Simulation summary

Task: estimate the r2SCAN+rVV10 result for Li2TlSbBr6 in R-3, No. 148.
Answer: electron effective mass 0.79 electron masses

Q: What does r2SCAN+rVV10 give for Ba2GaSiP in P21/m, No. 11?
A: The electron effective mass is 0.46 electron masses.